Compound  Case  Theory  Remark  ΔBE(O 1s) relative to the O mean in the defect-free film [eV]
amorphous InGaZnO₄ with a low mass density of 4.75 g cm⁻³  O atom (of a hydroxyl; neighbours Ga at 1.87 Å (which has 4 O), In at 2.21 Å (6 O); H at 0.964 Å; 0.96 Å from the defect) at interstitial H (charge +1; as a hydroxyl; nearest metals Ga at 2.4 Å, In at 2.7 Å, Ga at 3.3 Å, Zn at 3.5 Å and Ga at 3.7 Å)  LAK ΔSCF on r2SCAN geometries  a learned potential made the glass; without the cell's charged background, about 0.2 eV higher per unit of positive charge  2.44